Calculated properties

* SrAl2As2O7 (R32): DFT (r2SCAN) modulus of rigidity 28 GPa, E-modulus 73 GPa